Calculated properties

Formula, Space group, System, Theory, Remark, Electron effective mass [m_e]
orthorhombic PbGeSSe, #26, -0.5% biaxial strain in the (010) plane, LDA, doubtful, 0.21
monoclinic Pb5CdTe6, #12, -, WC, doubtful: the gap is so narrow that the bands may be inverted, 0.17
cubic CsKAgSbCl6, #216, -, optB88-vdW, -, 0.35
rhombohedral GeSi6C7, #160, -, revPBE, -, 0.43
cubic PbTiO3, Pm-3m, -, LDA, doubtful, 0.64
rhombohedral LiAgTaNbO6, #146, +2% uniaxial strain along [1-100], GGA-PBE, doubtful, 1.10
LiHgPO4, Pnma, -, GGA-PBEsol, -, 0.42
monoclinic Mg5ZnO6, #10, -, RPBE, -, 0.33
tetragonal Ba2InNbO6, #123, +1% biaxial strain in the (001) plane, GGA-PBE, doubtful, 0.47
Y3TaO7, Cmcm, -, optB88-vdW, doubtful, 0.97
MoSeTe, -, "two-dimensional structure, +1.5% uniaxial strain in its plane, at right angles to a shortest lattice vector", revPBE, -, 0.58
hexagonal Mg2PBr, #187, +1.5% shear strain between [1-100] and [11-20], GLLB-SC, -, 0.33